Crystal & Space group & Functional & Maximum dynamically screened moment of a d shell in the paramagnetic state [μB] & Highest instantaneous on-site magnetic moment of the d electrons [μB] \\
\hline
TiMnRuAl & F$\bar{4}$3m, #216 & PBEsol+DMFT & 2.036 & 2.623 \\
Nb$_{4}$O$_{5}$ & P4$_{2}$/nmc, #137 & PBEsol+DMFT & 0.090 & 1.577 \\